crystal	space group	case	theory	result
Ni2PtGa	P4/mmm	(111) surface	r2SCAN	E_surf 1.65 J m⁻²
Ba2CuZn	P63/mmc	-	r2SCAN	phonon-limited resistivity along the most conductive direction at 300 K 45.60 uOhm cm
PdAg2S	Cmcm	-	PBEsol	enthalpy of formation -0.15 eV atom⁻¹
Sr2ZnGeSi2	Pmm2	-	r2SCAN	electrical resistivity at 300 K 50.6 uOhm cm